Simulation summary

PdSiS3 (C2/m)
functional: r2SCAN
theoretical density: 3.45 g/cm3
signed distance to the hull of all other phases (positive above): 11 meV/atom
cohesive energy: 4.16 eV per atom

HP3-silicon disulfide
functional: r2SCAN+rVV10
theoretical density: 2.36 g/cm3
signed distance to the hull of all other phases (positive above): 6 meV/atom
cohesive energy: 4.39 eV per atom
lab value: SiS2 (Ibam): density = 2020 kg/m³ (298 K), cohesive energy = 4.21 eV per atom (heats of formation)

Hf2SnSb3 (P-4m2)
functional: r2SCAN+rVV10
theoretical density: 9.89 g/cm3
signed distance to the hull of all other phases (positive above): 24 meV/atom
cohesive energy: 4.65 eV per atom
total DOS at the Fermi energy: 0.30 per eV per atom

YFe2B2 (I4/mmm)
functional: r2SCAN
theoretical density: 6.19 g/cm3
signed distance to the hull of all other phases (positive above): 48 meV/atom
cohesive energy: 5.51 eV per atom
total DOS at the Fermi energy: 0.33 per eV per atom

La3Sb2S (Fddd)
functional: r2SCAN+rVV10
theoretical density: 6.08 g/cm3
signed distance to the hull of all other phases (positive above): 32 meV/atom
cohesive energy: 5.36 eV per atom
total DOS at the Fermi energy: 0.34 per eV per atom

hafnium copper silicide (Hf$_{3}$Cu$_{4}$Si$_{2}$) (P$\bar{6}$2m, hexagonal)
functional: r2SCAN
theoretical density: 10.44 g/cm3
signed distance to the hull of all other phases (positive above): -27 meV/atom
cohesive energy: 5.42 eV per atom
total DOS at the Fermi energy: 0.33 per eV per atom

intermetallic Nd$_{2}$Zn$_{2}$Ga$_{3}$ (Cmcm, orthorhombic)
functional: r2SCAN
theoretical density: 7.19 g/cm3
signed distance to the hull of all other phases (positive above): 17 meV/atom
total DOS at the Fermi energy: 0.31 per eV per atom

intermetallic Lu$_{3}$Th (P6$_{3}$/mmc, hexagonal)
functional: r2SCAN
theoretical density: 10.39 g/cm3
signed distance to the hull of all other phases (positive above): 47 meV/atom
cohesive energy: 4.69 eV per atom
total DOS at the Fermi energy: 1.12 per eV per atom

gallium aluminum nitride (Ga$_{2}$AlN$_{3}$) (Cmc2$_{1}$, orthorhombic)
functional: r2SCAN
theoretical density: 5.22 g/cm3
signed distance to the hull of all other phases (positive above): 1 meV/atom
cohesive energy: 4.92 eV per atom

zirconium tantalum carbide (ZrTa$_{3}$C$_{4}$) (R$\bar{3}$m, rhombohedral)
functional: r2SCAN
theoretical density: 12.26 g/cm3
signed distance to the hull of all other phases (positive above): 3 meV/atom
total DOS at the Fermi energy: 0.28 per eV per atom

rubidium telluride (RbTe) (P6$_{3}$/mmc, hexagonal)
functional: r2SCAN
theoretical density: 3.81 g/cm3
signed distance to the hull of all other phases (positive above): 33 meV/atom
cohesive energy: 2.50 eV per atom
total DOS at the Fermi energy: 0.87 per eV per atom

In$_{4}$As$_{3}$P (P$\bar{4}$3m, cubic)
functional: r2SCAN+rVV10
theoretical density: 5.41 g/cm3
signed distance to the hull of all other phases (positive above): 3 meV/atom
cohesive energy: 3.27 eV per atom

chromium titanium niobium selenide (CrTiNbSe$_{4}$) (Cm, monoclinic)
functional: r2SCAN
theoretical density: 5.91 g/cm3
signed distance to the hull of all other phases (positive above): 111 meV/atom
cohesive energy: 4.51 eV per atom
total DOS at the Fermi energy: 0.37 per eV per atom

copper zinc gallium telluride (CuZn$_{2}$GaTe$_{4}$) (I$\bar{4}$2m, tetragonal)
functional: r2SCAN+rVV10
theoretical density: 5.85 g/cm3
signed distance to the hull of all other phases (positive above): 5 meV/atom
cohesive energy: 2.99 eV per atom

MnSn (P6/mmm)
functional: r2SCAN
theoretical density: 7.18 g/cm3
signed distance to the hull of all other phases (positive above): 10 meV/atom
cohesive energy: 3.29 eV per atom
total DOS at the Fermi energy: 0.41 per eV per atom

scandium ruthenium germanide (Sc$_{4}$Ru$_{7}$Ge$_{6}$) (Im$\bar{3}$m, cubic)
functional: r2SCAN
theoretical density: 8.24 g/cm3
signed distance to the hull of all other phases (positive above): 12 meV/atom
cohesive energy: 5.55 eV per atom
total DOS at the Fermi energy: 0.67 per eV per atom

intermetallic TaGa$_{2}$ (Pnma, orthorhombic)
functional: r2SCAN
theoretical density: 11.17 g/cm3
signed distance to the hull of all other phases (positive above): 18 meV/atom
cohesive energy: 4.78 eV per atom
total DOS at the Fermi energy: 0.31 per eV per atom

Cu$_{4}$FeGe$_{2}$S$_{7}$ (C2, monoclinic)
functional: r2SCAN
theoretical density: 4.40 g/cm3
signed distance to the hull of all other phases (positive above): 0 meV/atom
cohesive energy: 3.93 eV per atom
lab value: density = 4.35 g/cm³ (monoclinic, X-ray density)

NaCrSe2 (R-3m)
functional: r2SCAN
theoretical density: 4.67 g/cm3
signed distance to the hull of all other phases (positive above): -96 meV/atom
cohesive energy: 3.51 eV per atom

calcium copper germanide (CaCu$_{6}$Ge$_{2}$) (R$\bar{3}$m, rhombohedral)
functional: r2SCAN
theoretical density: 6.71 g/cm3
signed distance to the hull of all other phases (positive above): 128 meV/atom
cohesive energy: 3.79 eV per atom
total DOS at the Fermi energy: 0.40 per eV per atom

InGeTe$_{3}$ (R$\bar{3}$, rhombohedral)
functional: vdW-DF-cx
theoretical density: 6.12 g/cm3
signed distance to the hull of all other phases (positive above): 6 meV/atom

intermetallic CrCo$_{2}$ (Cmcm, orthorhombic)
functional: r2SCAN
theoretical density: 8.50 g/cm3
signed distance to the hull of all other phases (positive above): 242 meV/atom
cohesive energy: 4.07 eV per atom
total DOS at the Fermi energy: 0.66 per eV per atom

Y$_{3}$CBi (Cmmm, orthorhombic)
functional: r2SCAN
theoretical density: 6.66 g/cm3
signed distance to the hull of all other phases (positive above): -4 meV/atom
cohesive energy: 5.16 eV per atom
total DOS at the Fermi energy: 0.50 per eV per atom

half-Heusler MgCuBi (F$\bar{4}$3m, cubic)
functional: PBEsol
theoretical density: 7.75 g/cm3
signed distance to the hull of all other phases (positive above): 0 meV/atom
total DOS at the Fermi energy: 0.18 per eV per atom